DFT results

Formula & Space group & Case & Theory & Largest principal refractive index in the long-wavelength limit & Single-oscillator energy E$_0$ [eV] \\
\hline
MgIn2Se4 & R-3m & - & r²SCAN with the gap of HSE06, with independent particles & 2.70 & 4.8 \\
AlSi4C4N & P3m1 & - & r²SCAN with the gap of HSE06, with independent particles & 2.41 & 8.5 \\
ZrS2 & P-3m1 & gap: HSE06 & r²SCAN with the gap of HSE06, with independent particles & 3.07 & 4.2 \\
BaBe$_3$O$_4$ (barium beryllium oxide) & P$\bar{6}$2c & - & r²SCAN with the gap of HSE06, with independent particles & 1.76 & 12.4 \\
HfTiO4 & I41/a & - & r²SCAN with the gap of HSE06, with independent particles & 2.25 & 8.8 \\
scheelite-type SrMoO$_4$ & - & - & r²SCAN with the gap of HSE06, with independent particles & 1.97 & 9.1 \\
tetragonal scheelite LuNbO$_4$ & - & - & r²SCAN with the gap of HSE06, with independent particles & 2.16 & 9.4 \\
MgTi(BO3)2 & R-3 & - & r²SCAN with the gap of HSE06, with independent particles & 1.96 & 8.7 \\
B1 Nb1 O4 & I4$_1$/amd & - & r²SCAN with the gap of HSE06, with independent particles & 2.28 & 8.7 \\
GaAl$_3$O$_6$ (gallium aluminum oxide) & Ia$\bar{3}$ & - & r²SCAN with the gap of HSE06, with independent particles & 1.75 & 13.4 \\
corundum-type Mg$_4$Nb$_2$O$_9$ & - & - & r²SCAN with the gap of HSE06, with independent particles & 1.98 & 9.3 \\
CaBeTi$_2$O$_6$ (calcium beryllium titanium oxide) & Pmc2$_1$ & - & r²SCAN with the gap of HSE06, with independent particles & 2.18 & 7.9 \\